crystal  case  functional  remark  result
amorphous In-Ga-Zn oxide (In:Ga:Zn = 2:3:1)  O atom (bonded to 2 Ga and 1 Zn; 3.91 Å from the defect) at interstitial H (charge -1; as H on metal; nearest metals Ga at 1.6 Å, Ga at 2.3 Å, Ga at 2.5 Å, Ga at 2.7 Å and Ga at 3.0 Å)  HSE06 on r²SCAN geometries  such values missed their lab check; a learned potential made the glass; usually not the lowest form at this charge  quadrupole coupling C_Q of ¹⁷O 5.80 MHz
amorphous Ga-Zn oxide (Ga:Zn = 5:1)  O atom (bonded to 3 Ga; 3.88 Å from the defect) at an O vacancy holding two H (charge +2; as one H on metal and a hydroxyl; the missing O was bonded to 2 Ga and 1 Zn; nearest metals Ga at 1.8 Å, Ga at 2.1 Å, Zn at 2.5 Å, Ga at 2.9 Å and Ga at 3.1 Å)  r2SCAN  such values missed their lab check; a learned potential made the glass  quadrupole coupling C_Q of ¹⁷O -4.72 MHz; field-gradient asymmetry η 0.81
amorphous Ga-Zn oxide (Ga:Zn = 2:1)  O atom (bonded to 2 Ga and 1 Zn at 1.81 to 2.03 Å), defect-free, quenched sample 4  HSE06 on r²SCAN geometries  such values missed their lab check; a learned potential made the glass  quadrupole coupling C_Q of ¹⁷O 5.05 MHz
amorphous In-Ga-Zn-O (In:Ga:Zn = 10:1:1)  O atom (bonded to 2 Ga and 1 Zn; 2.88 Å from the defect) at interstitial H (charge -1; as H on metal; nearest metals In at 1.9 Å, In at 2.1 Å, Ga at 2.3 Å, Ga at 2.6 Å and In at 2.8 Å)  LAK on r²SCAN geometries  such values missed their lab check; a learned potential made the glass; usually not the lowest form at this charge  quadrupole coupling C_Q of ¹⁷O 3.57 MHz
non-crystalline In-Zn oxide of metal composition In:Zn = 1:2  O atom (bonded to 2 In and 2 Zn; 3.77 Å from the defect) at an O vacancy (charge +2; the missing O was bonded to 5 Zn; nearest metals Zn at 2.0 Å, Zn at 2.1 Å, Zn at 2.1 Å, Zn at 2.5 Å and Zn at 2.5 Å)  LAK on r²SCAN geometries  such values missed their lab check; a learned potential made the glass; includes a lasting rearrangement of the glass  quadrupole coupling C_Q of ¹⁷O -2.50 MHz
non-crystalline In-Zn oxide of metal composition In:Zn = 5:1  O atom (bonded to 3 In and 1 Zn; 3.90 Å from the defect) at an O vacancy holding two H (charge 0; as two H on metals; the missing O was bonded to 3 In; nearest metals In at 1.8 Å, In at 2.2 Å, In at 2.3 Å, In at 3.1 Å and In at 3.3 Å)  r2SCAN  such values missed their lab check; a learned potential made the glass; includes a lasting rearrangement of the glass  quadrupole coupling C_Q of ¹⁷O -4.14 MHz; field-gradient asymmetry η 0.60
amorphous Ga-Zn oxide (Ga:Zn = 1:1)  O atom (bonded to 1 Ga and 2 Zn; 3.46 Å from the defect) at interstitial H (charge -1; as H on metal; nearest metals Ga at 1.5 Å, Zn at 2.8 Å, Zn at 2.9 Å, Ga at 3.1 Å and Ga at 3.2 Å)  r2SCAN  such values missed their lab check; a learned potential made the glass; usually not the lowest form at this charge  quadrupole coupling C_Q of ¹⁷O 5.47 MHz; field-gradient asymmetry η 0.34
amorphous In-Ga-Zn-O (In:Ga:Zn = 2:1:1)  O atom (bonded to 1 In, 1 Ga and 2 Zn; to 1 In, 1 Ga and 1 Zn without the defect; 2.68 Å from the defect) at an O vacancy (charge 0; the missing O was bonded to 1 In and 2 Ga; nearest metals Ga at 1.1 Å, Ga at 1.7 Å, In at 2.6 Å, In at 3.0 Å and Zn at 3.3 Å)  HSE06 on r²SCAN geometries  such values missed their lab check; a learned potential made the glass  quadrupole coupling C_Q of ¹⁷O 3.03 MHz
amorphous In-Ga-Zn oxide (In:Ga:Zn = 1:3:2)  O atom (bonded to 1 In, 1 Ga and 2 Zn at 1.87 to 2.32 Å), defect-free, quenched sample 8  r2SCAN  such values missed their lab check; a learned potential made the glass; the sign means little, as η is near 1  quadrupole coupling C_Q of ¹⁷O -2.10 MHz; field-gradient asymmetry η 0.92
amorphous In-Ga-Zn oxide (In:Ga:Zn = 2:1:3)  O atom (bonded to 4 Zn; 3.07 Å from the defect) at an O vacancy holding two H (charge +2; as one H on metal and a hydroxyl; the missing O was bonded to 2 In and 2 Zn; nearest metals In at 2.1 Å, In at 2.2 Å, Zn at 2.6 Å, Zn at 3.1 Å and Zn at 3.2 Å)  r2SCAN  such values missed their lab check; a learned potential made the glass  quadrupole coupling C_Q of ¹⁷O 2.18 MHz; field-gradient asymmetry η 0.81
non-crystalline In-Ga oxide of metal composition In:Ga = 1:5  O atom (neighbours Ga at 1.80 Å (which has 4 O), Ga at 1.82 Å (3 O); 2.64 Å from the defect) at an O vacancy (charge 0; the missing O was bonded to 1 In and 2 Ga; nearest metals Ga at 1.3 Å, Ga at 1.8 Å, In at 2.4 Å, Ga at 3.3 Å and Ga at 3.6 Å)  HSE06 on r²SCAN geometries  such values missed their lab check; a learned potential made the glass; the sign means little, as η is near 1  quadrupole coupling C_Q of ¹⁷O -4.08 MHz; field-gradient asymmetry η 0.99
amorphous In-Zn oxide (In:Zn = 1:5)  O atom (bonded to 1 In and 3 Zn; 2.68 Å from the defect) at interstitial H (charge +1; as a hydroxyl; nearest metals Zn at 2.4 Å, Zn at 2.5 Å, Zn at 2.5 Å, Zn at 2.6 Å and Zn at 2.6 Å)  HSE06 on r²SCAN geometries  such values missed their lab check; a learned potential made the glass; includes a lasting rearrangement of the glass  quadrupole coupling C_Q of ¹⁷O 4.46 MHz
amorphous In-Ga-Zn oxide (In:Ga:Zn = 3:1:1)  O atom (bonded to 2 In and 2 Zn; 3.58 Å from the defect) at an O vacancy with one H 2.1 Å away (charge -1; as H on metal; the missing O was bonded to 1 In and 3 Zn; the metals nearest to the vacant site are Zn at 1.6 Å, Zn at 1.9 Å, In at 2.0 Å, Zn at 2.7 Å and Zn at 3.3 Å)  r2SCAN  such values missed their lab check; a learned potential made the glass; it may ionize in a larger cell; metals trap two of the electrons, and in HSE06 such forms are almost never as stable as charge +1; the sign means little, as η is near 1  quadrupole coupling C_Q of ¹⁷O -1.41 MHz; field-gradient asymmetry η 0.95
amorphous In-Zn oxide (In:Zn = 2:1)  O atom (bonded to 2 In and 2 Zn; 3.91 Å from the defect) at interstitial H (charge +1; as a hydroxyl; nearest metals Zn at 2.4 Å, In at 2.6 Å, In at 2.8 Å, In at 2.9 Å and In at 3.0 Å)  HSE06 on r²SCAN geometries  such values missed their lab check; a learned potential made the glass; the structure isn't a minimum in HSE06  quadrupole coupling C_Q of ¹⁷O 2.41 MHz
amorphous In-Ga-Zn-O (In:Ga:Zn = 4:1:1)  O atom (bonded to 1 In and 2 Ga at 1.84 to 2.08 Å), defect-free, melt-quenched sample 5  HSE06 on r²SCAN geometries  such values missed their lab check; a learned potential made the glass  quadrupole coupling C_Q of ¹⁷O 4.74 MHz
non-crystalline In-Ga oxide of metal composition In:Ga = 2:1  O atom (bonded to 2 In and 1 Ga; 3.54 Å from the defect) at an O vacancy (charge 0; the missing O was bonded to 3 In and 1 Ga; nearest metals In at 2.0 Å, In at 2.1 Å, In at 2.1 Å, Ga at 2.3 Å and Ga at 4.0 Å)  LAK on r²SCAN geometries  such values missed their lab check; a learned potential made the glass; it may ionize in a larger cell  quadrupole coupling C_Q of ¹⁷O 4.70 MHz